Calculations on an extra oxygen atom in an interstitial position near the boundary between HfO2/SiO2 and the (001) face of Si0.5Ge0.5 strained to match silicon (0.8 Å into the amorphous SiO2 from interface 1, the upper (001) face of Si0.5Ge0.5 against SiO2, bonded to 2 Si at charge 0, bonded to 2 Si at charge -2) with DFT-HSE06 (remark: one site in one model; its rebonding leaves an atom further out short of a bond; not converged with the cell's size; this method missed its lab check) yield a vertical trap level above EV of Si0.5Ge0.5, charge state -1 → 0 of 0.45 eV, an E_rel (q: -1 → 0, after the vertical transition) of 0.10 eV and a configuration-coordinate difference ΔQ between the 0 and -1 charge states of 1.8 amu^½ Å.
With DFT-HSE06, we obtain for a Si vacancy near the interface of pseudomorphic Si0.5Ge0.5 on Si(001) (4.8 Å into the Si from interface 1, at a site bonded to 4 Si) (remark: one site in one model; this method missed its lab check) a vertical trap level above EV of Si0.5Ge0.5, charge state -1 → -2 of 0.66 eV, an E_rel (q: -1 → -2, after the vertical transition) of 0.33 eV, a vertical trap level above EV of Si0.5Ge0.5, charge state -2 → -1 of 0.18 eV, an E_rel (q: -2 → -1, after the vertical transition) of 0.14 eV and a configuration-coordinate difference ΔQ between the -1 and -2 charge states of 3.5 amu^½ Å.
Calculations on interstitial H near the SiO2/Si0.5Ge0.5(001) interface, with the Si0.5Ge0.5 strained to Si (8.6 Å into the Si0.5Ge0.5 from interface 1, bonded to 1 Ge + 1 Si at charge +1, bonded to 1 Si at charge -1) with DFT-HSE06 (remark: one site in one model; a metastable level; includes a wider rearrangement of the stack; this method missed its lab check) yield a vertical trap level above EV of Si0.5Ge0.5, charge state +1 → 0 of 0.66 eV, an E_rel (q: +1 → 0, after the vertical transition) of 0.10 eV, a vertical trap level above EV of Si0.5Ge0.5, charge state 0 → +1 of 0.47 eV, an E_rel (q: 0 → +1, after the vertical transition) of 0.09 eV and a configuration-coordinate difference ΔQ between the +1 and 0 charge states of 1.8 amu^½ Å.